Calculated properties

compound & symmetry & case & method & remark & result & measured \\
\hline
LaYAl2O6 & I-42m, tetragonal & - & vdW-DF-cx & doubtful: it includes the strain energy of another functional's geometry & E_form -3.58 eV/atom & - \\
In2AlN3 & Cm & - & r²SCAN & - & calculated maximum bandgap in the neighbourhood of the Fermi energy 0.919 eV; calculated E_gap (HOMO-LUMO) 0.919 eV & - \\
(11-20) ordered Mo0.5W0.5N surface & P-6m2, hexagonal & 5.7-Å-thick slab & rev-vdW-DF2 & - & density of states N(E) averaged over approximately EF ± 0.2 eV 0.421 states/eV per atom & - \\
antifluorite Be2B & - & - & PBEsol & - & density of states N(E) averaged over approximately EF ± 0.4 eV 0.248 states/eV per atom & - \\
(11-20) ordered Ga0.75Al0.25As surface & P3m1, trigonal & 8.0-Å-thick slab & HSE06+D3(BJ) & - & calculated band gap Eg 2.07 eV & Ga0.75Al0.25As (alloy, F-43m): band gap = 1.81 eV (film, 300 K, direct, reflectivity) \\
ordered Sc0.25Al0.75N & P-43m, cubic & - & PBEsol & - & highest phonon frequency at q = 0 for the cell used in the calculation 708.2 1/cm; AlN–ScN mixing energy (F-43m endmembers as reference) 79.40 meV atom⁻¹ & - \\
CoNiCu & I4mm, tetragonal & - & PBEsol & - & density of states N(E) averaged over approximately EF ± 0.2 eV 0.868 states/eV per atom; mean carrier speed at the Fermi energy 3.262 10⁵ m/s; near-EF spin polarization -63.49 %; maximum local spin moment 1.667 Bohr magnetons & - \\
La6TiVO12 & P-62m, hexagonal & - & HSEsol & - & magnetic moment per atom 0.13 μB per atom & - \\
TiPtSi2 & Pmn21, orthorhombic & - & PET-MAD-S 1.6 (machine-learned potential) & - & cell volume per atom 14.3 A^3/atom & - \\
HgZnSeSO8 & Pm, monoclinic & neutral O vacancy defect (Vac_O) (site 3 of 6), 24-atom cell, μi = μi(pure element) & LDA & doubtful: it includes the strain energy of another functional's geometry & defect formation energy 2.87 eV & - \\
(100) t-ZrO2 surface & - & 10.9-Å-thick slab & PBE & - & ionization potential 5.93 eV & - \\
C11b NbSi2 & I4/mmm & (001) surface, 12.3 Å film & PBEsol & - & density of states N(E) averaged over approximately EF ± 0.2 eV 0.359 states/eV per atom & - \\
W3Ge2Si4 & Fmm2 & - & PBEsol & - & cell volume per atom 13.9 A^3/atom & - \\
(11-20) AgInTe2 surface & R3m, rhombohedral & 6.9-Å-thick slab & PBE+D3(BJ) & - & ionization potential 4.90 eV & - \\
AlPO4 & I-4 & Ge substituting for Al, 1 in 5 & r2SCAN+rVV10 & - & net magnetic moment of the simulation cell (spin only) 1 Bohr magnetons; maximum local spin moment 0.181 Bohr magnetons & - \\
CoAuZn2 & P4/mmm, tetragonal & - & PBE & without LO-TO splitting & highest-frequency Γ mode without LO–TO splitting 217 1/cm & - \\